{"formula": "Y3Cu2PdIn3", "sg": "P-62m", "xc": "r2SCAN+D3(BJ)", "remark": "doubtful", "E_mix (ref. YCuIn and YPdIn, both P-62m) [meV/atom]": 16.17}